{"compound": "LaMn₂ThTe₈", "space_group": "P4mm", "system": "wavelength: 633, thickness: 10", "method": "r2SCAN+rVV10, for the best-conducting or the mean polarisation", "remark": "above a zero of ε1 at 1.89 eV that is too damped to count", "energy of the lowest-lying plasmon mode for the most conducting or the mean polarization [eV]": 15.76}
{"compound": "K₃C₄S", "space_group": "R3̄m", "system": "wavelength: 1064, thickness: 10", "method": "PBEsol, for the best-conducting or the mean polarisation", "energy of the lowest-lying plasmon mode for the most conducting or the mean polarization [eV]": 1.66}
{"compound": "NiPt₂Al₆", "space_group": "P3̄m1", "system": "wavelength: 532, thickness: 10", "method": "PBEsol, for the best-conducting or the mean polarisation", "remark": "above a zero of ε1 at 2.71 eV that is too damped to count", "energy of the lowest-lying plasmon mode for the most conducting or the mean polarization [eV]": 17.12}
{"compound": "Zr₉S", "space_group": "Fddd", "system": "wavelength: 633, thickness: 10", "method": "r2SCAN, for the best-conducting or the mean polarisation", "remark": "above a zero of ε1 at 0.37 eV that is too damped to count", "energy of the lowest-lying plasmon mode for the most conducting or the mean polarization [eV]": 17.38}
{"compound": "Zn₄Sn₃TaN₈", "space_group": "Cm", "system": "wavelength: 633, thickness: 10", "method": "r2SCAN, for the best-conducting or the mean polarisation", "energy of the lowest-lying plasmon mode for the most conducting or the mean polarization [eV]": 1.07, "threshold energy for interband transitions to give ε″ = 1 (most conductive or averaged polarisation) [eV]": 0.59}
{"compound": "W2Ga4Ge", "space_group": "P4/mbm", "method": "r2SCAN+rVV10, for the best-conducting or the mean polarisation", "remark": "above a zero of ε1 at 1.34 eV that is too damped to count", "energy of the lowest-lying plasmon mode for the most conducting or the mean polarization [eV]": 18.36}
{"compound": "TiTa₃N₄", "space_group": "Pm3̄m", "method": "r2SCAN, for the best-conducting or the mean polarisation", "energy of the lowest-lying plasmon mode for the most conducting or the mean polarization [eV]": 4.00}
{"compound": "Rb₂K₄O", "space_group": "I4/mmm", "method": "r2SCAN, for the best-conducting or the mean polarisation", "energy of the lowest-lying plasmon mode for the most conducting or the mean polarization [eV]": 2.94}
{"compound": "Ac₄AsS₃", "space_group": "C2/m", "method": "r2SCAN, for the best-conducting or the mean polarisation", "energy of the lowest-lying plasmon mode for the most conducting or the mean polarization [eV]": 2.10}
{"compound": "U₂Fe₃Co", "space_group": "R3̄m", "method": "r2SCAN, for the best-conducting or the mean polarisation", "remark": "above a zero of ε1 at 0.49 eV that is too damped to count", "energy of the lowest-lying plasmon mode for the most conducting or the mean polarization [eV]": 15.31}
{"compound": "LiRu₇N", "space_group": "Imm2", "system": "wavelength: 633, thickness: 10", "method": "r2SCAN, for the best-conducting or the mean polarisation", "remark": "above a zero of ε1 at 1.22 eV that is too damped to count", "energy of the lowest-lying plasmon mode for the most conducting or the mean polarization [eV]": 10.79}
{"compound": "Cu4AlS5", "space_group": "I-4", "method": "r2SCAN, for the best-conducting or the mean polarisation", "energy of the lowest-lying plasmon mode for the most conducting or the mean polarization [eV]": 2.10}
{"compound": "Ba₅Bi₆O₁₈", "space_group": "C2/m", "method": "r2SCAN, for the best-conducting or the mean polarisation", "energy of the lowest-lying plasmon mode for the most conducting or the mean polarization [eV]": 1.75}
{"compound": "Cu₂In₅O₄Cl₄", "space_group": "Pmmn", "method": "r2SCAN, for the best-conducting or the mean polarisation", "energy of the lowest-lying plasmon mode for the most conducting or the mean polarization [eV]": 2.20}
{"compound": "Mg₄ZnTi₁₅N₂₀", "space_group": "P4/m", "method": "r2SCAN, for the best-conducting or the mean polarisation", "energy of the lowest-lying plasmon mode for the most conducting or the mean polarization [eV]": 1.83}
{"compound": "CuIn₈O₈", "space_group": "Fm3̄m", "method": "r2SCAN, for the best-conducting or the mean polarisation", "remark": "above a zero of ε1 at 1.23 eV that is too damped to count", "energy of the lowest-lying plasmon mode for the most conducting or the mean polarization [eV]": 13.04}